DFT results

crystal  case  functional  remark  surface-normal component of the infrared intensity per cell [km/mol]
α-cristobalite SiO2(101) with a single-silanol density of 4.9 nm⁻²  band of the Si-O stretch of OH bonded to Si (mixed with the bend of OH bonded to Si; motion of the slab's own bonds; the lower in wavenumber of 2 such; 2 modes per cell) at the reacting site before the step O-SiMe3* + AlMe2(OiPr) → O-AlMe(OiPr)* + SiMe4 (earlier: SiMe3(NMe2) binds at O-H and loses NMe2 as HNMe2), 1.6 nm² cell  PBEsol  not checked against measurements  250